{"formula": "KCoNpCl6", "sg": "P312", "xc": "r2SCAN+U+rVV10", "electron density of states mass [m_e]": 15, "effective density of conduction states at 300 K [per cm³]": 1.4e+21, "distance to the next conduction band of its spin [eV]": 0.54, "hole mass [m_e]": 34, "hole density of states mass [m_e]": 13, "effective density of valence states at 300 K [per cm³]": 1.2e+21}
{"formula": "monoclinic TlBiIn2Br6", "sg": "#14", "xc": "r2SCAN+rVV10", "energy above hull [meV/atom]": 77, "cohesive energy [eV/atom]": 2.71, "density [g/cm³]": 5.41, "formation energy with spin-orbit coupling [eV/atom]": -0.746}
{"formula": "orthorhombic MgMnSb", "sg": "#62", "xc": "r2SCAN", "field gradient Vzz (Mg) [×10²¹ V/m²]": -1.19, "field gradient's asymmetry (Mg)": 0.46, "quadrupole coupling size (Mg) [MHz]": 5.73, "highest NQR line (Mg) [MHz]": 1.65, "field gradient Vzz (Mn) [×10²¹ V/m²]": 1.92, "field gradient's asymmetry (Mn)": 0.46}
{"formula": "monoclinic Zr6Mn7", "sg": "#12", "xc": "r2SCAN", "states at the Fermi level per eV per atom of its element (Zr 4d)": 0.91, "states at the Fermi level per eV per atom of its element (Mn 3d)": 0.64}
{"formula": "tetragonal MgPd6In", "sg": "#107", "xc": "r2SCAN", "nearest neighbours (Mg–Pd) [Å]": 2.76, "nearest neighbours (Pd–Pd) [Å]": 2.76, "nearest neighbours (Pd–In) [Å]": 2.80}
{"formula": "tetragonal Rh3Ir2Zn", "sg": "#123", "case": "193Ir Mössbauer spectrum", "xc": "r2SCAN", "isomer shift against Ir metal (Ir) [mm/s]": 0.49}
{"formula": "triclinic AlTi2VO6", "sg": "#1", "xc": "r2SCAN+U", "volume [Å³ per atom]": 10.0}
{"formula": "hexagonal Ti4AuC2S", "sg": "#187", "xc": "r2SCAN", "elastic constant (C11) [GPa]": 318, "elastic constant (C12) [GPa]": 102, "elastic constant (C13) [GPa]": 107, "elastic constant (C33) [GPa]": 322, "elastic constant (C44) [GPa]": 60.8}
{"formula": "tetragonal Sr2ZnO2IBr", "sg": "#107", "xc": "r2SCAN+rVV10", "distance to the next valence band [eV]": 1.44}
{"formula": "tetragonal LaRh2SnP", "sg": "#129", "xc": "r2SCAN", "plasma frequency [eV]": 3.76, "rms Fermi velocity [×10⁵ m/s]": 4.39, "resistivity times mean free path [×10⁻¹⁶ Ω m²]": 16.0, "lowest plasma frequency [eV]": 3.18, "highest plasma frequency [eV]": 4.01, "resistivity times mean free path along best axis [×10⁻¹⁶ Ω m²]": 13.8}
{"formula": "cubic RuIrGaGe", "sg": "#216", "xc": "r2SCAN", "remark": "metallic, and in good metals electrons carry most of the heat", "bulk over shear modulus": 3.03, "longitudinal sound speed [km/s]": 5.10, "transverse sound speed [km/s]": 2.44, "mean sound speed [km/s]": 2.75, "Debye temperature [K]": 341, "minimum lattice thermal conductivity [W/(m K)]": 0.97}
{"formula": "monoclinic Na2WCl6", "sg": "#14", "xc": "r2SCAN+U+rVV10", "hole mass (at 21° from the normal to the bc plane) [m_e]": 5.1, "hole mass (along b) [m_e]": 8.6, "hole mass (along [10−1]) [m_e]": 36}
{"formula": "orthorhombic Ag2GaS3", "sg": "#44", "xc": "r2SCAN", "electrons per atom (filled shells, Ag 4d)": 9.7, "band centre from the Fermi level (filled shells, Ag 4d) [eV]": -3.41, "electrons per atom (filled shells, Ga 4s)": 1.0, "band centre from the Fermi level (filled shells, Ga 4s) [eV]": -7.99, "electrons per atom (filled shells, Ga 4p)": 1.7, "electrons per atom (filled shells, S 3p)": 4.7}
{"formula": "C15 EuPd2", "xc": "r2SCAN", "interband ε2 (0.5 eV)": 35, "interband ε2 (0.75 eV)": 32, "interband ε2 (1 eV)": 32, "interband ε2 (1.25 eV)": 25, "interband ε2 (1.5 eV)": 30, "interband ε2 (2 eV)": 21}
{"formula": "rhombohedral Ba8As3PBr4", "sg": "#166", "xc": "r2SCAN", "r2SCAN gap without the coupling [eV]": 1.39}
{"formula": "monoclinic NbVRu2Sb2", "sg": "#6", "xc": "HSE06", "computed least direct gap [eV]": 1.25, "computed band gap with spin-orbit coupling [eV]": 1.01, "computed least direct gap with spin-orbit coupling [eV]": 1.24}
{"formula": "orthorhombic ScZr2Co", "sg": "#62", "xc": "r2SCAN", "states at the Fermi level [per eV per atom]": 0.88}
{"formula": "trigonal Mg2Rh3Ge", "sg": "#164", "xc": "r2SCAN", "volume [Å³ per atom]": 14.1}
{"formula": "C13H17N3O", "sg": "Cc", "xc": "r2SCAN+rVV10", "bulk over shear modulus": 2.10, "longitudinal sound speed [km/s]": 3.84, "transverse sound speed [km/s]": 2.07, "mean sound speed [km/s]": 2.31, "Debye temperature [K]": 339, "minimum lattice thermal conductivity [W/(m K)]": 1.1}
{"formula": "trigonal ZrSn2O6", "sg": "#162", "xc": "r2SCAN", "mean Bader charge (Zr) [e]": 2.76, "mean Bader charge (Sn) [e]": 2.57, "mean Bader charge (O) [e]": -1.32}
{"formula": "LiSrMoF6", "sg": "P312", "xc": "r2SCAN+U", "magnetisation [T]": 0.27}
{"formula": "trigonal K3NaCu2H6", "sg": "#164", "xc": "r2SCAN shifted to the HSE06 gap", "refractive index at 589 nm (across c)": 1.84, "refractive index at 589 nm (along c)": 1.83}
{"formula": "tetragonal Sc2Ag", "sg": "#139", "xc": "r2SCAN", "absorption of a small sphere in water (400 to 700 nm) [μm²/μm³]": 25, "absorption of a small sphere in water (700 to 1350 nm) [μm²/μm³]": 7.5}
{"formula": "HgSiAsH", "sg": "P3m1", "xc": "r2SCAN+rVV10", "nearest neighbours (Si–H) [Å]": 1.49, "nearest neighbours (Si–As) [Å]": 2.35, "nearest neighbours (Hg–H) [Å]": 3.05}